Calculated properties

At the optB88-vdW//rev-vdW-DF2 level, adsorbed SiHCH₃ on the silicon-terminated (210) surface of TiSi (indexed with b < c < a) (remark: the same calculation in rev-vdW-DF2 missed its lab check) shows a formation energy relative to CH₄(g), SiH₄(g) and H₂(g) of -0.37 eV. At the CCSD(T)//PBE0-D3(BJ) level, the gas-phase reaction MoOBr4 + H2 → Mo(O)HBr3 + HBr (remark: not checked against measurements) shows a reaction enthalpy at 298 K of 34.4 kJ/mol. According to PBEsol on r²SCAN+rVV10 geometries, a vacuum-separated Hf₀.₅Zr₀.₅O₂ (011) slab containing 8 cation planes and constructed from the non-centrosymmetric orthorhombic structure (space group Pca2_1) ([001] polar axis, Hf and Zr on alternating atomic planes, adsorption of 1 H₂O per face plus transfer of 1 H⁺ from the positive to the negative face in each 37 Å² cell) (remark: not checked against measurements; rough, as the bare film leaves this phase) has a change in total energy per cell when the adsorbate-free film takes up H₂O (negative if stabilizing) of -2.452 eV. According to r²SCAN+rVV10, the reaction [C4H10O3P]H* + Hf(OtBu)4 → [C4H10O3P]Hf(OtBu)3* + tBuOH (Hf(OtBu)4 = tetrakis(tert-butoxo)hafnium) at a full inhibitor layer of butylphosphonic acid (bound by BuPO3H2 → PC4H10O3* + ½ H2; 5.4 per nm²), less one molecule per cell, on pristine W(110) (1.48 nm² of surface per supercell) (remark: not checked against measurements; a higher saddle may lie on the way; an inhibitor lifts off the surface, over an unknown barrier; an unconfirmed saddle; the reference layer relaxed to a lower form) has a transition-state level, with the zero of energy at the separated reactants of 0.57 eV and an Ea from the adsorbed state of 1.43 eV.